crystal	symmetry	functional	result
Pu2BrF4	No. 166	r2SCAN+U	EFG tensor eigenvalue Vzz for Br 2.42 ×10²¹ V/m²; EFG asymmetry parameter η at the Br site 0.54; magnitude of CQ(Br) 18.1 MHz; highest Br NQR frequency 9.47 MHz
Rb2Ga4O7	P-31m	r2SCAN+SOC	valence-band spin-splitting energy 0.00 meV; linear-in-k valence-band spin-splitting parameter 0.00 eV Å; magnitude of the conduction-band spin splitting 0.00 meV; spin-splitting parameter α of the conduction band 0.00 eV Å